Computed values

formula	system	theory	remark	result
amorphous InGaZnO4 (cooled at 3 K/ps)	O atom (bonded to 3 Ga; 3.20 Å from the defect) at an O vacancy (charge 0; the missing O was bonded to 2 In and 1 Zn; nearest metals In at 1.8 Å, In at 1.9 Å, Zn at 2.0 Å, Ga at 3.0 Å and Zn at 3.4 Å)	HSE06 on r²SCAN geometries	such values missed their lab check; a learned potential made the glass	oxygen-17 quadrupolar coupling C_Q 6.25 MHz
amorphous In-Ga-O with In:Ga = 1:1	O atom (bonded to 3 In and 1 Ga at 2.08 to 2.16 Å), defect-free, quenched sample 2	LAK on r²SCAN geometries	such values missed their lab check; a learned potential made the glass	oxygen-17 quadrupolar coupling C_Q 2.26 MHz
amorphous indium gallium zinc oxide with an atomic ratio of In:Ga:Zn = 5:1:3	O atom (bonded to 2 In and 1 Ga at 1.90 to 2.14 Å), defect-free, quenched sample 3	LAK on r²SCAN geometries	such values missed their lab check; a learned potential made the glass	oxygen-17 quadrupolar coupling C_Q -3.71 MHz
amorphous In-Zn oxide (In:Zn = 1:1)	O atom (bonded to 1 In and 3 Zn at 1.92 to 2.21 Å), defect-free, quenched sample 4	r²SCAN with semicore states	such values missed their lab check; a learned potential made the glass	oxygen-17 quadrupolar coupling C_Q 2.73 MHz
amorphous indium gallium zinc oxide with an atomic ratio of In:Ga:Zn = 1:2:1	O atom (bonded to 1 In and 2 Ga at 1.83 to 2.32 Å), defect-free, quenched sample 4	r2SCAN	such values missed their lab check; a learned potential made the glass	oxygen-17 quadrupolar coupling C_Q 6.37 MHz; asymmetry parameter of the nuclear quadrupole interaction 0.37
amorphous indium gallium zinc oxide with an atomic ratio of In:Ga:Zn = 3:2:1	O atom (bonded to 3 In; 1.65 Å from the defect) at an O vacancy holding two H (charge +2; as one H on metal and a hydroxyl; the missing O was bonded to 2 In, 1 Ga and 1 Zn; nearest metals Ga at 1.9 Å, Zn at 2.4 Å, In at 2.7 Å, In at 3.0 Å and In at 3.7 Å)	HSE06 on r²SCAN geometries	such values missed their lab check; a learned potential made the glass	oxygen-17 quadrupolar coupling C_Q 3.35 MHz
amorphous In-Ga-O with In:Ga = 2:1	O atom (bonded to 3 In at 2.08 to 2.26 Å), defect-free, quenched sample 2	r²SCAN with semicore states	such values missed their lab check; a learned potential made the glass	oxygen-17 quadrupolar coupling C_Q 5.22 MHz
amorphous Ga-Zn-O with Ga:Zn = 1:1	O atom (neighbours Ga at 1.81 Å (which has 4 O), Zn at 1.86 Å (3 O), Zn at 1.96 Å (4 O); 2.75 Å from the defect) at an O vacancy holding one H (charge +1; as H on metal; the missing O was bonded to 2 Ga and 2 Zn; nearest metals Ga at 1.8 Å, Zn at 2.0 Å, Ga at 2.5 Å, Zn at 2.7 Å and Zn at 2.9 Å)	LAK on r²SCAN geometries	such values missed their lab check; a learned potential made the glass	oxygen-17 quadrupolar coupling C_Q 4.98 MHz; asymmetry parameter of the nuclear quadrupole interaction 0.56